DFT results

Au2PdBa4 [C2/m] by r2SCAN -> principal EFG component Vzz at the Au site 0.36 ×10²¹ V/m², Au-site field-gradient asymmetry parameter 0.88
CdHgCsF6 [C2/m] by r2SCAN -> principal EFG component Vzz at the Hg site -11.3 ×10²¹ V/m², Hg-site field-gradient asymmetry parameter 0.60
Ta3WIr4 [Pmmm] by r2SCAN -> principal EFG component Vzz at the W site 6.45 ×10²¹ V/m², W-site field-gradient asymmetry parameter 0.98
Ag3IrBr7 [Cm] by r²SCAN+rVV10 -> principal EFG component Vzz at the Ir site 8.42 ×10²¹ V/m², Ir-site field-gradient asymmetry parameter 0.04, Ir quadrupolar coupling magnitude 166 MHz, highest-frequency Ir NQR line 83.1 MHz